Computed values

Formula	Space group	Method	Result
PtZr3C	Imma	DFT (r2SCAN)	ratio of absorption cross-section to particle volume for a small sphere suspended in water at wavelengths of 400 to 700 nm 15 μm²/μm³; ratio of absorption cross-section to particle volume for a small sphere suspended in water at wavelengths of 700 to 1350 nm 5.0 μm²/μm³
C15H11N3O6	P-1	r²SCAN+rVV10	C–C nearest-neighbor distance 1.38 Å